Calculated properties

When Ag16Al15SbSe8S24 (P1) is calculated with HSE06 hybrid DFT, the calculated band gap with spin-orbit coupling is 2.29 eV, the density is 4.22 g/cm³ and the energy above competing phases is 27 meV/atom.
When LaTaO4 (Pbcm) is calculated with HSE06 hybrid DFT, the calculated band gap with spin-orbit coupling is 4.19 eV.